[r2SCAN linear response] Rb₃MgPd₂F₉ in P4/mmm: magnon bandwidth by linear response = 329 meV, Curie-Weiss temperature by linear response = -944 K, magnon speed by linear response = 135.5 km/s
[hybrid DFT (HSE06)] Cs2CuPaS4 in Fddd: calculated band gap = 2.30 eV